Calculated properties

HSE06 ΔSCF on r2SCAN geometries gives a Ga atom (with a share of the trapped electrons; neighbours O at 1.87, 1.89 and 1.96 Å; nearest metal In at 2.71 Å; 1.67 Å from the defect) at an O vacancy (charge 0; the missing O was bonded to 1 In and 2 Ga; nearest metals Ga at 1.7 Å, In at 2.0 Å, Ga at 2.1 Å, Ga at 3.0 Å and Zn at 3.3 Å) in a-InGaZnO₄ obtained at a quenching rate of 270 K ps⁻¹ (remark: not checked against measurements; a learned potential made the glass) a ΔEB(Ga 2p) with respect to the pristine-film Ga average of -0.88 eV.